Simulation summary

| Crystal | Symmetry | System | Theory | Remark | Result |
|---|---|---|---|---|---|
| Cu2HgO4 | I4_1/a | Ga_Hg center, sublattice concentration 1/4 | DFT-r2SCAN | - | cell length a 5.586 Å; c lattice constant 9.532 Å; mean distance between the dopant and its 8 nearest neighbours 2.241 Å; ΔV/V (per-atom volumes) -4.174 % |
| FeCo3Ga4 | P4/mmm | Al_Ga center (next to 4 Co and 4 Fe), dopant: Al, 25% | DFT-r2SCAN | doubtful: the cells may be in different spin or electronic states, so their differences needn't come from the stated change | cell length a 2.900 Å; c lattice constant 11.21 Å; mean distance between the dopant and its 8 nearest neighbours 2.493 Å; ΔV/V (per-atom volumes) -1.520 % |
| IrCo4Al5 | Cmmm | - | DFT-r2SCAN | - | cell length a 4.051 Å; lattice constant b 20.19 Å; c lattice constant 2.879 Å; density ρ 7.940 g/cc; mean nearest-neighbor separation 2.447 Å; min. internuclear distance 2.424 Å |
| wolframite-type nickel molybdate | P2/c | Re_Mo center, sublattice concentration 1/4 | DFT-r2SCAN | not the ground state | cell length a 4.568 Å; lattice constant b 5.653 Å; c lattice constant 4.865 Å; mean distance between the dopant and its 6 nearest neighbours 1.915 Å; ΔV/V (per-atom volumes) -0.158 % |